1. palladium(II) diphosphate (space group C2/m): DFT-HSE06 calculated energy gap 2.79 eV
2. barium gadolinium fluoride (space group C2/c): DFT-PBE maximum local moment m$_{max}$ 6.79 Bohr magnetons, saturation magnetization 0.00 T, E(lowest non-FM order) − E(FM) 0.0 meV per magnetic atom
3. La$_{3}$Al (space group I-4): DFT-r2SCAN crystallographic density D$_{x}$ 5.54 g/cm³, decomposition energy (negative if stable) 77 meV/atom, E$_{coh}$ 4.03 eV atom⁻¹, density of states at the Fermi level 1.24 per eV per atom [experimental value: La3Al (hexagonal, P63/mmc): density 5.971 g/cm³ (X-ray density)]
4. Mg$_{3}$Nb$_{6}$O$_{11}$ (space group P-3m1), ISPIN = 1: DFT-PBE crystallographic density D$_{x}$ 5.55 g/cm³, E$_{coh}$ 6.47 eV atom⁻¹
5. TlPaF$_{6}$ (space group Fm-3m): DFT-r2SCAN formation energy per atom -3.52 eV atom⁻¹
6. Ra$_{7}$SrO$_{8}$ (space group P4/mmm): r2SCAN+rVV10 crystallographic density D$_{x}$ 8.31 g/cm³, decomposition energy (negative if stable) 28 meV/atom
7. Cs$_{2}$Hf$_{2}$O$_{5}$ (space group Fddd): DFT-PBE magnetization M 0.00 Bohr magnetons per atom
8. potassium disulfate (space group Cm): DFT-PBE magnetization M 0.00 Bohr magnetons per atom